a single Mo adatom on a 1-ML pseudomorphic W overlayer on Ru(0001) was studied in r²SCAN+rVV10 (remark: the added element's arrangement is assumed), where its distance to the nearest W atom (at the easiest hop's saddle) equals 2.44 Å, its height above the clean surface's outermost atom (at the easiest hop's saddle) equals 1.85 Å, its Bader charge (at the easiest hop's saddle) equals 0.01 e and its magnitude of its Hirshfeld spin moment (at the easiest hop's saddle) equals 0.00 μB. hexagonal Cu3Sn (space group No. 194) was studied in TASK (remark: not checked against measurements), where its Fermi surface area summed over both spins equals 30.9 Å⁻², its mean Fermi velocity equals 11.5 ×10⁵ m/s and its density of states at the Fermi level equals 0.237 states/(eV atom).